{"compound": "triclinic (C4H6O4)(CH4N2S)2", "space_group": "P-1", "method": "r2SCAN+rVV10", "average Bader volume per C atom [Å3]": 6.9, "average Bader volume per H atom [Å3]": 4.4, "average Bader volume per O atom [Å3]": 15.5, "average Bader volume per N atom [Å3]": 16.4, "average Bader volume per S atom [Å3]": 30.8}
{"compound": "orthorhombic Fe2UB6", "space_group": "Immm", "method": "r²SCAN", "average Bader volume per U atom [Å3]": 16.8, "average Bader volume per Fe atom [Å3]": 8.8, "average Bader volume per B atom [Å3]": 7.5}
{"compound": "tetragonal PtZr2", "space_group": "I4/mcm", "method": "r²SCAN", "average Bader volume per Zr atom [Å3]": 18.2, "average Bader volume per Pt atom [Å3]": 24.6}
{"compound": "Nb2Mn3Fe", "space_group": "P63/mmc", "method": "r²SCAN", "average Bader volume per Nb atom [Å3]": 15.3, "average Bader volume per Mn atom [Å3]": 13.0, "average Bader volume per Fe atom [Å3]": 13.7}
{"compound": "Sr3Ti2VO9", "space_group": "C2/m", "method": "r2SCAN+U", "average Bader volume per Sr atom [Å3]": 15.4, "average Bader volume per Ti atom [Å3]": 6.6, "average Bader volume per V atom [Å3]": 6.7, "average Bader volume per O atom [Å3]": 12.4}
{"compound": "cubic In3LiF6", "space_group": "Fm-3m", "method": "r²SCAN", "average Bader volume per Li atom [Å3]": 3.2, "average Bader volume per In atom [Å3]": 19.7, "average Bader volume per F atom [Å3]": 14.1}
{"compound": "TlNiCl3", "space_group": "P63/mmc", "method": "r2SCAN+U", "average Bader volume per Tl atom [Å3]": 31.2, "average Bader volume per Ni atom [Å3]": 9.9, "average Bader volume per Cl atom [Å3]": 26.6}
{"compound": "BaFe2(P2O7)F2", "space_group": "Pmmn", "method": "r2SCAN+U", "average Bader volume per Ba atom [Å3]": 24.4, "average Bader volume per Fe atom [Å3]": 10.3, "average Bader volume per P atom [Å3]": 2.8, "average Bader volume per O atom [Å3]": 15.1, "average Bader volume per F atom [Å3]": 15.5}
{"compound": "tetragonal AlCrPt2", "space_group": "P4/mmm", "method": "r²SCAN", "average Bader volume per Pt atom [Å3]": 21.2, "average Bader volume per Cr atom [Å3]": 10.1, "average Bader volume per Al atom [Å3]": 5.9}
{"compound": "triclinic CuCa2SrF8", "space_group": "P-1", "method": "r2SCAN+U", "average Bader volume per Sr atom [Å3]": 15.7, "average Bader volume per Ca atom [Å3]": 11.6, "average Bader volume per Cu atom [Å3]": 10.5, "average Bader volume per F atom [Å3]": 14.5}
{"compound": "orthorhombic Ni2FeB", "space_group": "Pnma", "method": "r²SCAN", "average Bader volume per Fe atom [Å3]": 9.9, "average Bader volume per Ni atom [Å3]": 10.3, "average Bader volume per B atom [Å3]": 7.5}
{"compound": "orthorhombic NaGe3P3", "space_group": "Pmc21", "method": "r²SCAN", "average Bader volume per Na atom [Å3]": 10.4, "average Bader volume per Ge atom [Å3]": 20.8, "average Bader volume per P atom [Å3]": 28.9}